Simulation summary

Q: What does DFT-r2SCAN give for vanadium on the Ti site in rutile (TiO2)?
A: The μ_V in the PAW sphere at defect charge state q = -2 is 1.99 μ_B.